First-principles data

Q: What does optB86b-vdW give for Ge₃S₈Si (P4̄, No. 81)?
A: The magnetization M is 0.00 μ_B/atom.

Q: What does Boltzmann equation in r2SCAN, with Cr's mass set to 69.7 give for CrO₆Rh₃ (R3, No. 146) (temperature: 300, mass of: Cr, mass: 69.7) (remark: without scattering by spins)?
A: The κl,avg (300 K, BTE, r2SCAN, mass of one element modified) is 56.25 W/(m·K), the phonon thermal conductivity κph in the highest-κ direction at 300 K, from the Boltzmann equation with r2SCAN and a modified mass for one element is 58.84 W/(m·K), the lowest directional κL at 300 K (r2SCAN, phonon BTE, mass of one element altered) is 54.95 W/(m·K), the ratio of maximum to minimum directional lattice thermal conductivity at 300 K from the Boltzmann transport equation with r2SCAN and an altered atomic mass for one element is 1.07, the κ_lat (avg., isotopically pure, 300 K, r2SCAN-BTE, mass of one element modified) is 56.52 W/(m·K) and the r2SCAN phonon thermal conductivity in the a direction at 300 K from Boltzmann transport theory with one element's mass artificially altered is 54.95 W/(m·K).